Calculated properties

Compound & Symmetry & Case & Functional & Remark & Result \\
\hline
diamond cubic Si & Fd$\bar{3}$m & carbon-sulfur pair (C$_{\mathrm{i}}$–S$_{\mathrm{Si}}$), in its lowest form at each charge & HSE06 & - & relaxation volume for q = +1, E$_F$ at the VBM 6.1 Å^3; charge-state +1 relaxation volume, Fermi level pinned to the conduction band edge 3.2 Å^3; lower bound over defect orientations of the formation energy change per unit tensile biaxial strain in the (001) plane, charge +1, Fermi level at VBM -136 meV/%; (dE_f/dε_∥)_max over orientations, (001) biaxial strain, tension positive, q = +1, E$_F$ = E$_{VBM}$ 132 meV/%; rate of change of the formation energy with uniaxial-stress tensile strain along [110], q = +1, Fermi energy at the valence band edge, lowest value over orientations -75 meV/%; upper limit over orientations of the formation energy vs. tensile strain slope, uniaxial stress along [110], charge +1, Fermi energy at the valence band edge 88 meV/% \\
Al1 Co1 & Pm$\bar{3}$m & free-standing 1.91 nm diameter [110] nanowire, 102 atoms per repeat, as Al51Co51 & RPBE on rescaled PBEsol geometries & - & maximum atomic magnetic moment 1.42 μB; minimum local magnetic moment (negative if antiparallel to the largest) -1.29 μB; sum of local magnetic moments per 102-atom cell 1.99 μB \\
hafnon (HfSiO$_4$) & - & copper incorporated on the hafnium sublattice, charge +1, spin 2, about C1 symmetry, nucleus: Cu with 5 O at 1.93 to 2.06 Å, part of the defect and with the most spin & r²SCAN on HSE06 geometries & transition-metal guests' couplings missed their lab check; a lower, rearranged state exists; much of the isotropic part may be the PAW potential's error; the orbital term is left out, and may be large & isotropic ⁶³Cu HFCC -114 MHz \\
gaseous ZnEt2 & - & name: diethylzinc (DEZ) & G0W0@ωB97X-D3(BJ)//ωB97X-D3(BJ) & not checked against measurements & BE of occupied level 8 (levels counted from the highest, degeneracies grouped) 14.3 eV; BE of occupied level 9 (levels counted from the highest, degeneracies grouped) 14.7 eV; BE of occupied level 10 (levels counted from the highest, degeneracies grouped) 14.9 eV; BE of occupied level 11 (levels counted from the highest, degeneracies grouped) 16.3 eV; BE of occupied level 12 (levels counted from the highest, degeneracies grouped) 16.5 eV; BE of occupied level 13 (levels counted from the highest, degeneracies grouped) 19.7 eV \\
gas-phase protolysis Cu(P(CH3)3)Cp + HCOOH → Cu(P(CH3)3)(HCOO) + CpH & - & - & r²SCAN-D4//ωB97X-D3(BJ) & the same calculation in ωB97M-V missed its lab check on transition metals' reaction enthalpies & enthalpy of reaction at 298 K 11.1 kJ mol⁻¹ \\
zinc-blende Si$_{0.5}$Ge$_{0.5}$ & F$\bar{4}$3m & iron incorporated on the silicon sublattice, an ordered alloy, charge 0, spin 2, about C3v symmetry, nucleus: Fe with 4 Ge at 2.42 to 2.47 Å, part of the defect and with the most spin & DD-PBE0 on HSE06 geometries & transition-metal guests' couplings missed their lab check; the orbital term is left out, and may be large & isotropic component of the ⁵⁷Fe A tensor -4.63 MHz; anisotropic ⁵⁷Fe hyperfine coupling constant b (A∥ = a + 2b) -1.03 MHz \\
wurtzite AlN & P63mc & C on N's site next to C on N's site, charge +3, Cs symmetry, local vibrational mode: the only one, mainly a stretch of C-C & r2SCAN & - & mode kinetic energy fraction on the second of the defect's two C atoms 0.50; fractional contribution of one of the defect's two carbon atoms to the kinetic energy of the mode 0.49; tilt of the oscillation direction away from the c-axis for the other C atom of the defect complex 43 deg \\
amorphous In-Ga-Zn oxide (In:Ga:Zn = 1:4:1) & - & O atom (bonded to 1 In and 2 Ga; 2.68 Å from the defect) at an O vacancy (charge 0; the missing O was bonded to 1 In and 2 Ga; nearest metals Ga at 1.8 Å, In at 1.8 Å, Ga at 2.6 Å, Ga at 3.3 Å and Ga at 3.3 Å) & r2SCAN & such values missed their lab check; a learned potential made the glass & nuclear quadrupole coupling constant C_Q of ¹⁷O -4.47 MHz; quadrupolar asymmetry 0.70 \\
reaction ScCp3(g) + 3/2 [AlCl3]2(g) + 6 H2(g) → Al3Sc(s) + 3 CpH(g) + 9 HCl(g) & - & - & optB88-vdW//rev-vdW-DF2 & this method missed its lab check, putting depositions too far uphill & ZPE-uncorrected reaction energy (electronic energies only) 13.27 eV; free energy of reaction, ΔG$_r$, at 200 °C and a partial pressure of 1 bar for each gas 10.56 eV; free energy of reaction, ΔG$_r$, at 300 °C and a partial pressure of 1 bar for each gas 9.97 eV; free energy of reaction, ΔG$_r$, at 400 °C and a partial pressure of 1 bar for each gas 9.41 eV \\
alpha-quartz SiO2 & P3221 & Cd on Si's site, charge +1, spin 3/2, about C1 symmetry, nucleus: Si with 4 O at 1.59 to 1.67 Å, 4.01 Å from the atom with the most spin & DD-PBE0 on HSE06 geometries & a lower, rearranged state exists & spin density integrated over the atom's Voronoi cell -0.003 electrons \\
In-Ga-Zn oxide (amorphous, 4:1:1 metal atomic ratio) & - & Zn atom (bonded to 4 O; 3.16 Å from the defect) at interstitial H (charge -1; as a hydroxyl; nearest metals In at 2.6 Å, In at 2.7 Å, In at 2.8 Å, Zn at 3.2 Å and In at 3.2 Å) & LAK on r²SCAN geometries & such values missed their lab check; a learned potential made the glass; it may ionize in a larger cell; metals trap two of the electrons, and in HSE06 such forms are almost never as stable as charge +1 & zinc-67 quadrupolar coupling C_Q 17.0 MHz \\
cleavage of the Si–O bond by H$_3$PO$_4$ in water for the SiF$_3$-OSiH$_3$ cluster model of SiO$_2$ & - & 4 further explicit waters, etchant at 1 mol/L, associative path & LC-ωPBE-D3(BJ)/SMD//B3LYP-D4 & this method missed its lab check & Δ‡G at 25 °C (greatest increase from the reactants or any preceding local minimum) 39.4 kJ mol⁻¹; log₁₀(k$_{TST}$/s⁻¹) per bond (25 °C, [etchant] = 1 M) 5.9 \\
bixbyite Sc$_2$O$_3$ & - & migration of the germanium interstitial, path: the lowest for long-range travel, charge 0 & PBEsol & not checked against measurements & minimum eigenvalue of ΔP$_{ij}$ = P$_{ij}$(saddle) − ⟨P$_{ij}$(ground state)⟩, averaged over orientations, P being the elastic dipole tensor (positive for expansion) -2.5 eV; intermediate principal value of the saddle-point elastic dipole tensor relative to the orientation-averaged ground state (positive = expansive) 6.4 eV; ΔP$_{max}$, largest principal elastic dipole of the transition state after subtracting the orientation-averaged ground-state dipole (positive for dilatation of the crystal) 12.7 eV \\
reaction AlH2(EtCp)* → AlH(EtCp)* + H* on Al-terminated Ni2Al3(10-11) & - & - & harmonic transition-state theory on RPBE//rev-vdW-DF2 & an adsorbate's ring lies on the surface, and has nearly left its metal & base-10 logarithm of the forward reaction rate constant in s⁻¹ at 200 °C 13.0; base-10 logarithm of the forward reaction rate constant in s⁻¹ at 300 °C 13.1; base-10 logarithm of the forward reaction rate constant in s⁻¹ at 400 °C 13.1 \\
reaction Ni(EtCp)2* → Ni(cyclo[C(CHCH3)CHCHCHCH])(EtCp)* + H* on Ni/Si-terminated NiSi(111) precovered with 2.6 N(CH3)2 per nm² & - & 1.54 nm² cell & r²SCAN+rVV10//rev-vdW-DF2 & the same calculation in rev-vdW-DF2 missed its lab check on clean surfaces' barriers; any barrier to entering the layer is left out & E$_{TS}$ − E(gas-phase reactant) -0.30 eV \\
reaction SiH3Cl* → SiH3* + Cl* on Ni-terminated δ-Ni2Si(100) (axes b < a < c) precovered with 5.7 Cl per nm² & - & 1.05 nm² cell & harmonic transition-state theory on RPBE//rev-vdW-DF2 & the layer rearranges into a higher form than its reference, and a lower one may exist; the barrier may be too high, as the path starts above the reactants' lowest state & base-10 logarithm of the forward reaction rate constant in s⁻¹ at 200 °C 6.5; base-10 logarithm of the forward reaction rate constant in s⁻¹ at 300 °C 7.5; base-10 logarithm of the forward reaction rate constant in s⁻¹ at 400 °C 8.3 \\
Si$_2$N$_2$O layer on the (001) surface of silicon & - & Si atom (bonded to 1 O at 1.66 Å and 3 Si at 2.41 to 2.47 Å; 1.4 Å from the defect's centre; 0.6 Å into the Si from the interface) at an O vacancy (charge 0; 0.1 Å into the Si from the interface) in a stack & PBEsol ΔSCF on HSE06 geometries & atoms' shifts narrowly missed their lab check; one small model of the interface; the frozen core made Si's shifts 12% too large in test molecules & Si 2p CLS vs. the same atom with the defect absent -0.49 eV; initial-state component of the Si 2p CLS vs. the same atom in the defect-free cell -0.16 eV; final-state relaxation contribution to the Si 2p BE shift vs. the same atom with no defect -0.33 eV \\
a-HfO$_2$ with each replaced O exchanged for 2 Cl, 0.8 per nm², starting from the bare surface & - & recoil ejection of Cl from the surface, kick along the outward normal to the Cl atom, which has 2 Cl-Hf bonds to the surface and lies 0.44 Å below the highest atom, 1.19 nm² cell at 0 K & r2SCAN & a learned potential made the glass & mean Cl-Hf bond length between it and the substrate before the kick 2.60 Å; QTAIM charge of the kicked Cl atom prior to the kick -0.68 e; average Bader charge on the bonded Hf neighbours prior to recoil 2.59 e \\
B1 MgO & - & scandium-boron pair (Sc$_{\mathrm{Mg}}$–B$_{\mathrm{Mg}}$), charge +1, spin 1/2, about Cs symmetry, nucleus: Sc with 6 O at 2.04 to 2.19 Å, part of the defect, 3.45 Å from the atom with the most spin & DD-PBE0 on HSE06 geometries & - & spin density integrated over the atom's Voronoi cell -0.001 electrons \\
the reaction H2O* → OH* + H* on Mo(110) precovered with 8.9 Cl per nm² & - & 1.12 nm² cell & harmonic transition-state theory on optB88-vdW//rev-vdW-DF2 & the same calculation in rev-vdW-DF2 missed its lab check on clean surfaces' barriers; the layer rearranges into a higher form than its reference, and a lower one may exist; the barrier may be too high, as the path starts above the reactants' lowest state & common logarithm of the rate constant of the back reaction in s⁻¹ per site, at 300 °C and unit coverages -1.5 \\
amorphous In-Zn oxide (In:Zn = 1:1) & - & In atom (neighbours O at 2.12, 2.15, 2.16, 2.18 and 2.23 Å; nearest metal Zn at 3.01 Å; 4.53 Å from the defect) at an O vacancy holding one H (charge 0; as H on metal; the missing O was bonded to 1 In and 2 Zn; nearest metals Zn at 1.6 Å, In at 2.1 Å, Zn at 2.3 Å, In at 2.9 Å and Zn at 3.4 Å) & r2SCAN & a learned potential made the glass; this form is never the stable one in HSE06 & s contribution to the local spin moment in the PAW sphere 0.003 electrons; p-orbital spin population in the atom's PAW sphere 0.004 electrons; n$_d$↑ − n$_d$↓ in the atom's PAW sphere 0.001 electrons \\
amorphous Ga-Zn oxide (Ga:Zn = 1:1) & - & O atom (bonded to 2 Ga and 1 Zn; 3.06 Å from the defect) at an O vacancy holding one H (charge +1; as H on metal; the missing O was bonded to 2 Ga and 1 Zn; nearest metals Ga at 1.8 Å, Zn at 2.1 Å, Ga at 2.8 Å, Zn at 2.9 Å and Ga at 3.2 Å) & LAK on r²SCAN geometries & such values missed their lab check; a learned potential made the glass & nuclear quadrupole coupling constant C_Q of ¹⁷O 5.63 MHz \\
Si2N2O & Cmc21 & sinoite structure, axes c < b < a, in tension along [100], other stresses relaxed & r2SCAN & not checked against measurements; in r2SCAN an instability sets in before the peak & engineering tensile strain at peak stress 32.5 % \\
In-Ga-Zn oxide (amorphous, 3:1:2 metal atomic ratio) & - & In atom (bonded to 6 O; 3.58 Å from the defect) at interstitial H (charge +1; as a hydroxyl; nearest metals Ga at 2.3 Å, In at 2.7 Å, In at 2.7 Å, In at 2.9 Å and In at 2.9 Å) & r2SCAN & such values missed their lab check, which had only other elements; a learned potential made the glass; includes a lasting rearrangement of the glass & ¹¹⁵In NMR quadrupolar coupling parameter C_Q -115 MHz; quadrupolar asymmetry 0.87 \\
a regular Si-O bond near the interface of Si4O5N2 on Si(001) & - & 1.4 Å into the amorphous Si4O5N2 from interface 1, total charge 0, reaction: among the atoms of Si-O + HF, a step that breaks F-H and forms Si-F and O-H & HISS & one path at one site in one model; a more direct path may be much lower; not checked against measurements & E$_{TS}$ − E$_{IS}$ 1.86 eV; reverse barrier 1.38 eV \\
H interstitial in amorphous In-Sb-O (In:Sb = 5:1) & - & charge -1, as a hydroxyl whose O is bonded to In at 2.16 Å, In at 2.20 Å, Sb at 2.45 Å, with the next O 1.61 Å from H & r2SCAN & a learned potential made the glass; this method's wavenumbers just missed their lab check & harmonic O–H stretch wavenumber 3029 cm⁻¹; d(O–H) 0.998 Å; net atomic charge of H from Bader analysis 0.61 e \\
rhombohedral perovskite LaAlO$_3$ & - & vacancy-nitrogen pair (V$_{\mathrm{La}}$–N$_{\mathrm{O}}$), in its lowest form at each charge & r2SCAN & rough, as the host's stress is far from linear; not checked against measurements & relaxation volume for q = +1, E$_F$ at the VBM 2.8 Å^3; charge-state +1 relaxation volume, Fermi level pinned to the conduction band edge 1.9 Å^3 \\
additional O atom in a-Ni$_{50}$Zr$_{50}$ & - & in one cell, at the highest saddle of the easiest endless path, with nearby atoms Ni 1.99, Zr 2.08, Zr 2.21, Zr 2.46, Zr 2.50 Å away, without zero-point energy & PBEsol on rescaled r²SCAN geometries & not checked against measurements; a site's energy may be too low, if the glass itself settled; a most stable site has a host atom moved to another place, and a lower one may have been missed; for H in metallic glasses such barriers are mostly above the measured ones; a learned potential made the glass & diffusion activation energy E$_D$ 1.63 eV \\
the reaction HCl* → Cl* + H* on Si-terminated Mo3Si(110) precovered with 8.9 Cl per nm² & - & 1.35 nm² cell & RPBE//rev-vdW-DF2 & the layer rearranges into a higher form than its reference, and a lower one may exist; the clean surface's value is doubtful & E$_{TS}$(covered) − E$_{TS}$(clean), both relative to the gas phase 1.83 eV \\
cation-codoped polar orthorhombic ZrO$_2$ containing La (6.25% of cation sites) and Nb (6.25% of cation sites) & - & (001) film at +2% biaxial strain, one quasi-random Zr28La2Nb2O64 cell, uniform polarization reversal through the tetragonal structure & LDA & not checked against measurements; the tetragonal structure is no minimum here, so the path may pass by others & total energy change on polarization reversal with the dopant configuration frozen -5.6 meV per formula unit; half of the polarisation reversal 2P_s along the c-axis 47.2 μC/cm2 \\
bixbyite In$_2$O$_3$ & Ia$\bar{3}$ & ruthenium incorporated on the indium sublattice, S6-symmetric In site, charge +2, 3 unpaired electrons & PBEsol (partly with r²SCAN force constants) + T-matrix & not checked against measurements; the defect's scattering is probably a little low; a charged defect's resonance can depend on the cell's size; leaves out scattering by the defect's spin or reorientation; the change in the bonds probably reaches beyond the atoms calculated & minimum resonant phonon-scattering frequency, sharp or broad, from the phase shifts δ(ω) 3.6 THz \\
zircon (ZrSiO$_4$) & - & phosphorus-lanthanum pair (P$_{\mathrm{Si}}$–La$_{\mathrm{Zr}}$), charge -2, atom: P with 3 O at 1.56 to 1.58 Å and 1 Si at 2.30 Å, part of the defect & HSE06 ΔSCF on r²SCAN geometries & such values missed their lab check, which had only other elements & P 2p core-level binding energy shift relative to substitutional P on the Si site in charge state +1 -3.04 eV \\